When a (001) slab of Al5GaTi2Ge (space group I-4m2, no. 119) is calculated with the study of adsorption in HSE06+D4 (starting from r2SCAN's structures), the Cl* adsorption energy ΔE_ads (hybrid DFT, HSE06+D4) is -1.07 eV.
When a (001) slab of Ni2SiP (space group Pbca, no. 61) is calculated with the study of adsorption in HSE06+D4 (starting from r2SCAN's structures), the Cl* adsorption energy ΔE_ads (hybrid DFT, HSE06+D4) is -1.37 eV, the E_ads of OH (HSE06+D4) is -1.29 eV and the difference in adsorption energies (Cl minus OH) at the HSE06-D4 level is -0.08 eV.